Computed values

PBEsol ΔSCF on r²SCAN+rVV10 geometries predicts that a surface O atom (bonded to 2 Si, and to Ta of the adsorbate; 0.3 Å below the adsorbate-free surface's top heavy atom) beside intact adsorbed Ta(NMe2)5 on amorphous SiO₂ after drying, with 1.4 free OH/nm² and exposed, strained Si centers (θ = 0.69 nm⁻²) (remark: its lab check passed, but had no case like this; one small patch, and a learned potential made the glass; the surface is metastable, as it has a lower form; at best metastable, as a reacted form is lower) has an O 1s core ionization energy (relative to the vacuum level of the surface with no adsorbate, calibrated using one experimental peak) of 537.45 eV and an O 1s binding energy shift relative to the substrate peak of -0.72 eV.